Computed values

| formula | system | method | remark | C_Q (e²qQ/h) of ¹⁷O [MHz] |
|---|---|---|---|---|
| amorphous In-Ga-Zn-O (In:Ga:Zn = 3:2:1) | O atom (bonded to 3 In and 1 Zn; to 3 In and 2 Zn without the defect; 1.50 Å from the defect) at an O vacancy (charge +2; the missing O was bonded to 2 In, 1 Ga and 1 Zn; nearest metals Ga at 2.0 Å, In at 2.1 Å, Zn at 2.2 Å, In at 2.2 Å and In at 3.4 Å) | LAK on r2SCAN geometries | such values missed their lab check; a learned potential made the glass; the sign means little, as η is near 1 | -2.58 |